AsGa2In3N4 (R3m); PET-OMAD-S (machine-learned potential) (remark: without LO-TO splitting); highest zone-center phonon 647 cm⁻¹
Rb2PdSe2 (Immm); DFT-PBEsol (remark: without LO-TO splitting); highest zone-center phonon 234 cm⁻¹